triclinic VCrLi4Te2O12 (space group P1)
functional: r2SCAN
hole mass (at 27° from [1−11]): 2.9 m_e
hole mass (at 20° from the normal to the ac plane): 5.8 m_e
hole mass (at 6° from [10−1]): 7.8 m_e